At the DFT (r2SCAN) level, the (Hᵢ–P_C) defect complex in 4H-SiC in P6₃mc (on the quasi-cubic site of C, net spin 0 μB at charge +2 and 1 μB at charge +1, in a metastable form at charge +1) (remark: one charge is never the lowest (negative U); it has rearranged away from the named sites; the pair isn't bound at some charges; from an extrapolated curve; such values missed their lab check) shows a Franck–Condon energy EFC in final charge state +1, from the ground-state geometry of initial charge state +2 of 0.32 eV and a S (q = +1, from the q = +2 geometry) of 5.4.
According to DFT (r2SCAN), the (Va_O–Va_O) defect complex in baddeleyite-type HfO₂ (on the O site with 4 Hf neighbours at a mean 2.20 Å and the O site with 3 Hf neighbours at a mean 2.08 Å, net spin 1 μB at charge +1 and 0 μB at charge 0) (remark: such values missed their lab check) has a Franck–Condon energy EFC in final charge state +1, from the ground-state geometry of initial charge state 0 of 0.74 eV, a S (q = +1, from the q = 0 geometry) of 25, an effective vibrational energy ħΩ of the charge +1 state along the +1/0 configuration coordinate of 22 meV, a Franck–Condon energy EFC in final charge state 0, from the ground-state geometry of initial charge state +1 of 0.71 eV, a S (q = 0, from the q = +1 geometry) of 24 and an effective vibrational energy ħΩ of the charge 0 state along the +1/0 configuration coordinate of 21 meV.
At the DD-r2SCAN level, the (Siᵢ–As_Si) defect complex in c-Si (net spin 0 μB at charge +1 and 1 μB at charge 0) (remark: it has rearranged away from the named sites; such values missed their lab check) shows a Franck–Condon energy EFC in final charge state +1, from the ground-state geometry of initial charge state 0 of 0.26 eV and a Franck–Condon energy EFC in final charge state 0, from the ground-state geometry of initial charge state +1 of 0.34 eV.